* Ba2CrRuO6 (Fm-3m): r2SCAN net moment 0.0 μB/atom
* BaGe5 (Imma): r2SCAN net moment 0.0 μB/atom
* Ba2CuO2Cl (P63mc): r2SCAN+rVV10 net moment 0.0 μB/atom
* ZrReMn (Imma): PBE net moment 0.5 μB/atom
* LiGdSe2 (R-3m): r2SCAN net moment 0.0 μB/atom
* CrSCl (Imma): r2SCAN+rVV10 (remark: the magnetic order is undecided) net moment 0.0 μB/atom
* Li2YAlO4 (I-42m): r2SCAN net moment 0.0 μB/atom
* Cu2MnTe2 (C2/m): r2SCAN+rVV10 net moment 0.0 μB/atom
* GdCrS3 (Pnma): PBE net moment 0.0 μB/atom
* ScNbTc4 (F-43m): r2SCAN net moment 0.0 μB/atom
* CH4O2Se (P-1): PBE+D3 net moment 0.0 μB/atom
* ErIr2B2 (Fddd): PBE (remark: 4f moments left out) net moment 0.0 μB/atom
* V5B10C2 (Amm2): r2SCAN net moment 0.0 μB/atom
* K4Cr3O6Cl7 (P-1): r2SCAN net moment 0.1 μB/atom
* Cs2KGaAs2 (Ibam): rev-vdW-DF2 net moment 0.0 μB/atom
* LuHfC (P3m1): r2SCAN net moment 0.2 μB/atom
* Ga2HfSe4 (P-3m1): r2SCAN net moment 0.0 μB/atom
* LaThAl2 (Pmmn): r2SCAN net moment 0.1 μB/atom
* RbInH (R-3m): r2SCAN net moment 0.0 μB/atom
* Li2CdGe (Pmmn): r2SCAN net moment 0.0 μB/atom
* Ca2TiO4 (I4/mmm): r2SCAN+rVV10 net moment 0.0 μB/atom
* ZnV2O6 (I41/amd): r2SCAN+U net moment 0.0 μB/atom
* Ra2SrCl6 (Immm): r2SCAN+rVV10 net moment 0.0 μB/atom
* UAl2 (P63/mmc): r2SCAN net moment 0.0 μB/atom
* BaAl2H8 (R-3m): r2SCAN net moment 0.0 μB/atom
* Bi2Al5Se8Br5 (P3m1): r2SCAN+D4 net moment 0.0 μB/atom
* InCl (Cmcm): r2SCAN+rVV10 net moment 0.0 μB/atom
* CeTc2P2 (I4/mmm): PBE net moment 0.0 μB/atom
* Zn8(ClO4)(NO3)15 (R3): r2SCAN+rVV10 net moment 0.0 μB/atom
* TbMgPd (P-62m): PBE (remark: 4f moments left out) net moment 0.0 μB/atom
* ThU2Sb2As3 (P4/nmm): r2SCAN (remark: the magnetic order is undecided) net moment 0.1 μB/atom
* Ca5Sn3 (P63/mcm): r2SCAN net moment 0.0 μB/atom